Simulation summary

1. beta-bismuth orthotantalate, Li replacing Bi (site 2 of 2), 1 in 4: MACE-MPA-0 (machine-learned potential) substitution energy 1.27 eV
2. Sr5Bi3 (P63/mcm), Eu substituting for Sr (14-fold site), 1 in 20: DFT-HSE06 (remark: doubtful: the cells may be in different spin or electronic states, so their differences needn't come from the stated change) substitution energy -0.49 eV
3. PdTl<sub>2</sub> (I4/mcm), Cd replacing Pd, 1 in 8: DFT-r2SCAN substitution energy 0.85 eV
4. HfPdSn (P6<sub>3</sub>mc), Sc replacing Hf, 1 in 12: MACE-MPA-0 (machine-learned potential) substitution energy -0.55 eV
5. ordered AlAs<sub>0.5</sub>Sb<sub>0.5</sub> (I-42d), Pb replacing Al, 1 in 20: DFT-r2SCAN substitution energy 1.76 eV
6. Zn4S3Te (Amm2), P substituting for Te, 1 in 4: SevenNet-l3i5 (machine-learned potential) substitution energy 0.35 eV
7. C<sub>6</sub>NbZr<sub>5</sub> (C2/m), Si replacing C (site 2 of 2), 1 in 18: r2SCAN+D3(BJ) substitution energy 2.84 eV
8. NbRh (Pmma), Pt replacing Rh (site 2 of 2), 1 in 12: DFT-HSE06 (remark: doubtful: it includes the strain energy of another functional's geometry) substitution energy -0.56 eV
9. Cd<sub>4</sub>Mg<sub>3</sub>S<sub>6</sub>Se (Cm), Bi replacing S (site 2 of 6), 1 in 12: SevenNet-0+D3(BJ) (machine-learned potential) substitution energy 3.20 eV
10. wolframite indium orthoniobate, Zn replacing Nb, 1 in 4: MACE-MPA-0+D3(BJ) (machine-learned potential) substitution energy 9.98 eV
11. 2H-zinc monoselenide, Zr replacing Zn, 1 in 24: DFT-PBEsol (remark: doubtful: it includes the strain energy of another functional's geometry) substitution energy 1.16 eV
12. As<sub>4</sub>Ga<sub>7</sub>P<sub>2</sub>Sb (R3m), Pb replacing Ga (site 3 of 7), 1 in 21: mBEEF (remark: doubtful: it includes the strain energy of another functional's geometry) substitution energy 1.91 eV
13. CaO<sub>9</sub>Ru<sub>2</sub>Sr<sub>3</sub> (P2<sub>1</sub>/c), Ba replacing Sr (site 3 of 3), 1 in 12: DFT-PBEsol (remark: not the ground state; doubtful) substitution energy -0.47 eV
14. Ta<sub>15</sub>W (Pm-3m), Nb replacing Ta (site 1 of 4), 1 in 30: SevenNet-l3i5 (machine-learned potential) substitution energy 0.01 eV
15. MgS<sub>7</sub>Zn<sub>6</sub> (R3m), Cl replacing S (site 7 of 7), 1 in 21: MS-PBEl (remark: doubtful: it includes the strain energy of another functional's geometry) substitution energy 1.91 eV
16. ZnAl5S8 (F-43m), Se substituting for S (next to 3 Al and 1 Zn), 1 in 32: DFT-HSE06 substitution energy 0.53 eV
17. AgBaTe<sub>3</sub>Y (Cmcm), As replacing Te (3-fold site), 1 in 18: PET-MAD-S 1.6 (machine-learned potential) substitution energy 1.32 eV
18. B-type yttrium sesquioxide, Ta replacing Y (site 2 of 3), 1 in 18: OFR2 (remark: doubtful: it includes the strain energy of another functional's geometry) substitution energy 4.96 eV
19. mercury polonide (HgPo) (P3<sub>1</sub>21), Al replacing Hg, 1 in 12: DFT (LDA) (remark: doubtful) substitution energy -0.11 eV
20. antifluorite dilithium oxide, Be replacing Li, 1 in 32: DFT-HSE06 (remark: doubtful) substitution energy 3.12 eV
21. chalcopyrite cadmium silicon diphosphide, Gd replacing Cd, 1 in 8: DFT-HSE06 (remark: doubtful: it includes the strain energy of another functional's geometry) substitution energy -0.23 eV
22. Mo2P3 (P-6m2), Te substituting for P (6-fold site), 1 in 21: DFT-r2SCAN substitution energy 3.34 eV
23. Rb2CdFCl3 (Immm), Ba substituting for Rb, 1 in 10: MACE-MPA-0 (machine-learned potential) substitution energy -2.12 eV
24. In<sub>2</sub>N<sub>6</sub>Sc<sub>3</sub>Y (C2), C replacing N (site 1 of 3), 1 in 18: DFT-HSE06 substitution energy 3.98 eV